Calculated properties

| Crystal | Space group | System | Theory | Result |
|---|---|---|---|---|
| KTiZr2O6 | Amm2, No. 38 | - | SevenNet-0 (machine-learned potential) | lowest zone-center optical phonon frequency (negative if imaginary) -133.7 cm-1 |
| LaI3 | P63/m | - | PBE | lowest zone-center optical phonon frequency (negative if imaginary) 39.51 cm-1; mean high-frequency relative permittivity 5.388; directionally averaged long-wavelength refractive index 2.321; signed birefringence (nε − nω) 0.134 |
| CuPt-ordered In0.5Ga0.5Sb | R3m, No. 160 | - | WC | lowest zone-center optical phonon frequency (negative if imaginary) 37.23 cm-1 |
| FeCo2Au4 | R-3m, No. 166 | - | PET-OMat-S (machine-learned potential) | lowest zone-center optical phonon frequency (negative if imaginary) 27.72 cm-1 |
| NiAs-type MoN | P6_3/mmc, No. 194 | - | PBEsol | lowest zone-center optical phonon frequency (negative if imaginary) 122.1 cm-1 |
| Y3ScIn4Al4N12 | P3m1 | - | PBEsol | lowest zone-center optical phonon frequency (negative if imaginary) 107.5 cm-1 |
| TaVMo | P3m1, No. 156 | - | optB88-vdW | lowest zone-center optical phonon frequency (negative if imaginary) 155.7 cm-1 |
| CuGaS2 | P4/mmm, No. 123 | - | PBEsol | lowest zone-center optical phonon frequency (negative if imaginary) 72.33 cm-1 |
| AlPN2 | R3m | - | MACE-MPA-0 (machine-learned potential) | lowest zone-center optical phonon frequency (negative if imaginary) -421.9 cm-1 |
| Ge3Si | P3m1 | +2.4% biaxial strain in the (0001) plane | Tersoff (force field) | lowest zone-center optical phonon frequency (negative if imaginary) 76.47 cm-1 |
| ordered Sc0.5Al0.5N | P-6m2, No. 187 | - | PET-OMAD-S (machine-learned potential) | lowest zone-center optical phonon frequency (negative if imaginary) 87.43 cm-1 |
| w-BN | P63mc | +1.2% biaxial strain in the (0001) plane | revPBE+D3 | lowest zone-center optical phonon frequency (negative if imaginary) 484.3 cm-1 |
| KCo2Zn9 | P6/mmm, No. 191 | - | LDA | lowest zone-center optical phonon frequency (negative if imaginary) -45.39 cm-1 |
| Bi2O2Se | I4/mmm | - | LDA | lowest zone-center optical phonon frequency (negative if imaginary) 43.34 cm-1 |
| cubic perovskite YAlO3 | - | - | PBEsol | lowest zone-center optical phonon frequency (negative if imaginary) -80.09 cm-1 |
| ZnSnN2 | R-3m | on the lattice of ZnGeN2 | PET-OMat-S (machine-learned potential) | lowest zone-center optical phonon frequency (negative if imaginary) 142.9 cm-1 |